DFT results

Formula	Space group	Functional	net spin moment [μB/atom]
WCl$_3$	No. 221	r²SCAN+rVV10	0.00
MgZn$_2$P$_2$	No. 137	r²SCAN	0.00
CsRaF$_3$	No. 161	r²SCAN+rVV10	0.00
ThCuTlPo$_3$	No. 63	r²SCAN+rVV10	0.00
perovskite KNiF$_3$	No. 221	PBE0	0.00
Hg2CoSe3	P-4m2	r²SCAN	0.00
GeAs$_2$Te	No. 166	r²SCAN+rVV10	0.00
Cs3OI	P63/mmc	GGA-PBE	0.00
Cs$_2$AgAuCl$_6$	No. 127	r²SCAN+rVV10	0.00
SnSe	No. 36	r²SCAN+rVV10	0.00
ordered WI$_{1.5}$Cl$_{1.5}$	No. 189	r²SCAN+U+rVV10	0.75
YAsS	No. 62	r²SCAN+rVV10	0.00
double perovskite LiLa$_2$VO$_6$	-	GGA-PBE	0.00
TlSbO$_2$	No. 99	rev-vdW-DF2	0.00
MnRuO$_4$	No. 13	r²SCAN+U	0.17
EuAu$_2$Al$_2$	No. 139	GGA-PBE	0.00